Simulation summary

## fcc Ag, (111) face, t_film = 12.0 Å
LDA results
surface energy: 1.34 J/m²
measured: Ag (Fm-3m): mean surface energy = 1.1 J/m² (at the melting point)